## diamond (carbon), S(C)-S(C) associate, charge +1, spin 1/2, about C2h symmetry, nucleus: C with 4 C at 1.51 to 1.56 Å, 2.56 Å from the atom with the most spin, mean of 4 alike
r²SCAN on HSE06 geometries results
remark: in a test radical the isotropic part was over 25% off the all-electron value
A_iso(¹³C): 9.84 MHz
dipolar ¹³C hyperfine coupling constant T (A∥ = a_iso + 2T): 1.71 MHz

## 4H-SiC [P63mc], B on Si's site next to S on C's site, 4H polytype, charge 0, spin 1/2, on the hexagonal site of C and the hexagonal site of Si, about Cs symmetry, nucleus: C with 4 Si at 1.89 Å, 3.57 Å from the atom with the most spin, mean of 2 alike
HSE06 results
remark: the cell is far too small for this state; sensitive to the k-mesh
A_iso(¹³C): 32.3 MHz
dipolar ¹³C hyperfine coupling constant T (A∥ = a_iso + 2T): -0.20 MHz
spin-up minus spin-down electron count in the atom's Voronoi cell: 0.006 electrons
s-orbital spin population in the atom's PAW sphere: 0.004 electrons